DFT-r2SCAN gives a Sr dopant on a Hf site paired with an Al dopant on a Hf site in ferroelectric orthorhombic hafnium oxide (remark: the host may rearrange around Al_Hf–Sr_Hf(0)) a binding energy (Al_Hf^× + Sr_Hf^× ⇌ (Al_Hf–Sr_Hf)^×, positive = bound) of 1.27 eV.